formula, case, method, remark, vibration frequency of the softest of the three bromine modes in a static host [cm⁻¹], frequency of the second-lowest of the three bromine vibrational modes with the host held fixed [cm⁻¹], highest of the three local vibrational mode (LVM) frequencies of Br in the frozen host [cm⁻¹]
single Br atom inserted into amorphous MoN, "in one cell, at the most stable site, with nearby atoms Mo 2.51, Mo 2.52, Mo 2.60, N 2.64, Mo 2.67, N 2.72 Å away", DFT (r2SCAN), "a most stable site has a host atom moved to another place, and a lower one may have been missed; a learned potential made the glass", 162, 214, 242
single Br atom inserted into amorphous TiSi, "single cell, most stable site, Ti neighbors at 2.56, 2.58, 2.61, 2.62, 2.77, 2.83 Å", DFT (r2SCAN), "a most stable site has a host atom moved to another place, and a lower one may have been missed; a learned potential made the glass", 133, 177, 187
single Br atom inserted into amorphous Ta2N, "in one cell, at the highest saddle of the easiest endless path, with nearby atoms Ta 2.42, Ta 2.43, Ta 2.56, N 2.66, Ta 2.67, N 2.72, N 2.73, Ta 2.76, Ta 2.95 Å away", DFT (r2SCAN), "a learned potential made the glass; no mode is imaginary here, as the unstable one also moves the host", 67, 216, 313